{"compound": "amorphous Al2O3 with a surface OH density of 7.2 nm⁻²", "system": "surface Al atom (bonded to 5 O, and to O of the adsorbate; 3.4 Å below the adsorbate-free surface's top heavy atom) beside reacted OH (turned into H2O (with H from the slab, on Al)), surface coverage 0.90 nm⁻²", "method": "r²SCAN+rVV10", "remark": "one small patch, and a learned potential made the glass; the surface is metastable, as it has a lower form; other products may be lower", "smallest bond length d(Al–O) [Å]": 1.78, "maximum Al–O bond length [Å]": 1.96, "bond length between surface Al and adsorbate O [Å]": 2.12}
{"compound": "hydroxylated monoclinic HfO2(001), with 7.6 bridging OH per nm²", "system": "Cl atom (in Cl2HHfO; bonded to Hf; one of 2 alike) of the adsorbed product of the step O-HfCl3* + H2O → O-HfCl2(OH)* + HCl (earlier: HfCl4 binds at O-H and loses Cl as HCl), coverage 0.95 per nm²", "method": "PBEsol ΔSCF on r²SCAN+rVV10 geometries", "remark": "not checked against measurements; the product may have lower forms", "Cl 2p3/2 binding energy minus that of Cl bonded to Hf in gaseous HfCl4 [eV]": -2.73}